DFT results

DD-RSH-CAM run on alpha-SnO [P4/nmm], H on O's site (remark: a further charge may be stable; this method missed its lab check) finished: max. stable charge state q = 1 e, minimum stable charge q_min = 0.00 e
DFT-r2SCAN run on GaN, F_N–As_N, charge 0 (remark: such values missed their lab check) finished: initial-state N 1s core-level binding energy shift relative to the pristine crystal, averaged over 2 atoms at 4.4 Å from the defect center (lower value of 2 inequivalent site types at that distance) = -0.27 eV, initial-state chemical shift of the nitrogen 1s binding energy, referenced to the perfect lattice, for the atom with the higher value of 2 distinct kinds lying 4.4 Å from the centre of the defect = 0.12 eV
DFT-HSE06 run on monoclinic ZrO2 [P21/c], Al on Zr's site, charge 0, spin 1/2, about C1 symmetry, nucleus: O with 1 Al at 2.11 Å and 2 Zr at 2.32 to 2.34 Å, with the most spin (remark: a lower, rearranged state exists) finished: spin-up minus spin-down p occupation in the atom's PAW sphere = 0.703 electrons
G0W0 from r2SCAN + r2SCAN relaxation energies run on 4H-SiC, Er on C's site, on the 2a site with 4 Si neighbours at a mean 1.89 Å (remark: a charge may not be stable; an unsure finite-size correction; the host's gap may be too narrow; not converged with the cell's size; not checked against measurements; 4f levels left out) finished: E(4+/5+) - E_VBM = -0.04 eV
PBEsol on r2SCAN geometries run on Cu [Fm3̄m], Cu-site Zr at the energy barrier top for 1/2[11̄0] shear on (110) (remark: not checked against measurements; the reference site may not be converged) finished: ΔE_seg (site adjacent to the fault plane, nearest position, negative = segregation favored) = -0.323 eV
DFT-PBEsol run on Rh [Fm3̄m], Ti solute–vacancy exchange jump into a neighboring Rh site, 2.69 Å jump with fractional vector 0, 0.5, 0.5 (remark: not checked against measurements) finished: migration barrier = 1.15 eV
PBE0-D3(BJ)//ωB97X-D3(BJ) run on LaBr(NH₂)⁺ formation from gas-phase LaBr₂(NH₂) (e⁻ + LaBr₂(NH₂) → LaBr(NH₂)⁺ + Br + 2e⁻) (remark: not checked against measurements) finished: thermodynamic threshold energy at 0 K = 10.09 eV
DFT-r2SCAN run on beta-Si3N4 [P63/m], Hg on Si's site, net spin 1 μB at charge -3 and 0 μB at charge -4 (remark: it has rearranged away from the named sites; one charge is never the lowest (negative U); an unsure charge correction; such values missed their lab check) finished: emission FWHM at 0 K for hole capture in charge state -4 = 0.47 eV
LC-ωPBE-D3(BJ)/SMD//B3LYP-D4 with no outer waters run on aqueous conversion of [Pb(NH2OH)2(H2O)3]²⁺ (roughly square pyramidal, singlet, ligand bound by 1 O on N and 1 amine N, protonated at O on N and amine N) to [Pb(NH2OH)2(H2O)]²⁺ (trigonal pyramidal, singlet, ligand bound by 2 O on N, protonated at amine N ×2), balanced by liquid water; ligand, in any protonation state: hydroxylamine (remark: not checked against measurements) finished: Gibbs energy change under standard-state conditions at 25 °C = -3.8 kJ/mol
ωB97M-V/SMD//B3LYP-D4 with no outer waters run on conversion of [Ti(OH)₄(H₂O)₂] to [Ti(H₃SiO₄)(OH)₃(H₂O)₂] in water with uptake of H₄SiO₄ and release of H₂O, ligand, in any protonation state: silicate (remark: not checked against measurements, and ωB97M-V/SMD's mean absolute error on binding constants is 8.1 log units) finished: log10(K_eq) at T = 25 °C = 3.7, ΔG° of reaction at 25 °C = -20.9 kJ/mol
r2SCAN-D4//PBE0-D3(BJ) run on gas-phase reaction Si(iPr)4 → Si(iPr)3 + iPr finished: bond dissociation enthalpy (BDE) at 298 K = 303.0 kJ/mol
r2SCAN+rVV10 run on GaAs(100)-(2×2), ending in As dimers with one H each, etch step *AsH + HBr(g) → Br (on 2 Ga) + *AsH-H (HBr splitting its H-Br bond), 1.28 nm² cell finished: ΔE_ZPE for the barrier measured from the adsorbed state = -0.06 eV, ΔZPE of the transition state relative to the separated reactants = -0.03 eV, zero-point correction to the adsorption energy before reaction = 0.03 eV, zero-point energy correction to the reaction energy, from separated reactants to product = 0.05 eV
DFT-r2SCAN run on amorphous In-Ga-Zn oxide (In:Ga:Zn = 4:1:1), O atom (bonded to 3 In and 1 Ga; 3.68 Å from the defect) at an O vacancy holding two H (charge 0; as two H on metals; the missing O was bonded to 2 In, 1 Ga and 1 Zn; nearest metals Ga at 2.0 Å, In at 2.4 Å, Zn at 2.4 Å, In at 2.5 Å and In at 3.2 Å) (remark: not checked against measurements; a learned potential made the glass; with the core hole its sign may differ) finished: O 1s BE shift (initial state only) vs. mean O BE of the defect-free film = 0.00 eV, initial-state O 1s core-level shift (CLS) from the same atom's binding energy in the pristine structure = -0.04 eV
HSE06 on r2SCAN geometries run on AlN [P63mc], ordered alloy with Si on 1 of 8 Al sites, wurtzite structure, neutral Al7SiN8 cell of symmetry P3m1, in shear on (10-10) along [-12-10], other stresses relaxed (remark: not checked against measurements; earlier instabilities weren't tested) finished: theoretical shear strength estimated at the r2SCAN peak-stress strain = 18.1 GPa
r2SCAN+rVV10 run on initially bare Al(111), after adsorbing 10.9 Cl per nm², removal of one surface atom as AlCl3(g), 0.83 nm² cell (remark: not checked against measurements; a rebuilt layer, which a real surface needn't reach; an upper bound) finished: ΔE_rem (minimum over sites found, any ligands supplied by the surface) = 1.26 eV
DFT-r2SCAN run on β-Sn symmetric tilt GB (rotation axis [11̄0], GB plane (114)) (remark: r2SCAN puts another bulk phase lower; a lower structure may exist; may depend on the cell's size) finished: distance of closest approach between Sn atoms = 2.95 angstrom
ωB97M-V//ωB97X-D3(BJ) run on the gas-phase dissociative ionization e⁻ + InH2Ph → InH2⁺ + Ph + 2 e⁻ (remark: not checked against measurements) finished: thermodynamic threshold energy at 0 K = 9.88 eV
HSE06+rVV10 on r2SCAN+rVV10 geometries run on one Mo atom on free-standing monolayer 1H-MoS2 with Nb in place of one Mo (remark: the same calculation in r2SCAN+rVV10 missed its lab check) finished: transition-state energy for penetration relative to the free atom = -0.06 eV, transition-state energy for passing through the sheet, relative to an adatom on the pristine sheet = 1.15 eV
DFT-r2SCAN run on InAs (F-43m) with Si on 1.56% of the In sites (2.8×10²⁰ cm⁻³), periodic array of neutral dopants, at the undoped r2SCAN+rVV10 lattice, no spin-orbit coupling (remark: not checked against measurements) finished: doped-to-undoped band velocity ratio at the Fermi surface, corrected for supercell band folding = 0.98, Bloch character of the unfolded band at the Fermi energy = 90 %, site-projected band weight on Si (Fermi surface) = 3.7 %, wavefunction weight of the undoped band on the replaced atom at k_F = 1.0 %
DFT-HSE06 run on InP, interstitial Si diffusion, path: the lowest for long-range travel, charge +2 finished: diffusion barrier = 1.30 eV
DFT-r2SCAN run on C on O's site in a stack of monoclinic HfO₂(001) between Ti₃AlC(001) electrodes, 1.5 Å from the electrode's outer plane at interface 1, at a site bonded to 2 Hf + 1 Ti, 7.5×10¹³ per cm² (remark: one site in one model; the defect moves or rebonds away from this site) finished: Bader charge transfer from defect to electrode, in electrons gained by the electrode = -1.23, d(C–Al), shortest bond of the C atom = 2.01 angstrom, Bader charge on C = -2.30 e
HSE06 on r2SCAN geometries run on amorphous InGaZnO4 of low density (5.24 g/cm³), O atom (bonded to 3 In; to 4 In without the defect; 2.33 Å from the defect) at an O vacancy (charge 0; the missing O was bonded to 2 In and 1 Zn; nearest metals In at 1.8 Å, Zn at 2.1 Å, In at 2.5 Å, Ga at 3.1 Å and Ga at 3.6 Å) (remark: such values missed their lab check; a learned potential made the glass) finished: C_Q(¹⁷O) = 4.99 MHz
RPBE//rev-vdW-DF2 run on Ta((CH3)3CN)(N(CH3)2)3 adsorbed on N-terminated ε-TaN(10-11) (remark: the same calculation in rev-vdW-DF2 missed its lab check; some starts fell apart, so it may be short-lived) finished: adsorption energy, with more negative values meaning stronger binding = -1.04 eV, formation energy referenced to solid Ta and gas-phase CH₄, NH₃ and H₂ = 8.88 eV
r2SCAN+rVV10 run on (2×1) phase of Cl-covered Si(001), reaction GeH4(g) + Cl* → GeH3* + HCl(g) (exchange with a surface group; the two bonds swap partners) at a surface Ge atom next to Ge, 2.36 nm² cell (remark: not checked against measurements) finished: ΔE_ads before reaction (negative if bound) = -0.14 eV, energy of the separated products relative to the separated reactants = 0.07 eV, reaction energy to the adsorbed product state, referenced to the separated reactants, before desorption = 0.20 eV